With HSE06 hybrid DFT, we obtain for MoNi<sub>8</sub> in I4/mmm (remark: doubtful: it includes the strain energy of another functional's geometry) an enthalpy of formation of 0.17 eV atom⁻¹.
Calculations on CaNi<sub>2</sub>In<sub>2</sub> in C2/m with GGA-PBEsol yield an electronic DOS in a window of about ±0.2 eV centered on the Fermi energy of 0.632 states/eV per atom.
Calculations on P substituting for S (1-fold site) in Bi2OS2 in P4/nmm (25% P) with DD-RSH-CAM (remark: doubtful: the moment doesn't fit the electron count, so bands are partly filled on this k-mesh) yield a theoretical E<sub>LUMO</sub> − E<sub>HOMO</sub> of 0.000 eV, a net magnetic moment of the simulation cell (spin only) of 0.750 μ_B and a largest on-site spin moment of 0.284 μ_B.
With PET-MAD-S 1.6 (machine-learned potential), we obtain for an In<sub>Ag</sub> center in NbMo<sub>5</sub>PtAg in Pmm2 (substitution level 1/4) a substitution energy E<sub>sub</sub> of -1.32 eV.